Simulation summary

When a surface Al atom (bonded to 5 O, and to O of the adsorbate; 2.0 Å below the adsorbate-free surface's top heavy atom) beside intact adsorbed HCHO on amorphous Al2O3 with 7.2 OH per nm² (coverage 0.90 per nm²) is calculated with PBEsol ΔSCF on r2SCAN+rVV10 geometries (remark: one small patch, and a learned potential made the glass; the surface is metastable, as it has a lower form; its calibration, in a metal, may not carry over; at best metastable, as a reacted form is lower), the Al 2p3/2 XPS binding energy referred to the vacuum level of the surface before adsorption and calibrated to a single measured peak is 79.64 eV.
We ran r2SCAN ΔSCF on r2SCAN+rVV10 geometries on a surface Al atom (bonded to 6 Ni and 2 Al, and to N of the adsorbate; 0.2 Å above the adsorbate-free surface's top heavy atom) beside intact adsorbed pyridine on bare NiAl(110) (coverage 1.08 per nm²) (remark: its lab check passed, but had no case like this; its calibration, in a metal, may not carry over) and found that its Al 2p3/2 core-electron binding energy (CEBE) from E_F on a scale anchored to one measured line is 72.73 eV.